Computed values

Within r²SCAN, LuB3O6 [Pca2_1] is found to have a formation enthalpy of -2.9 eV/atom.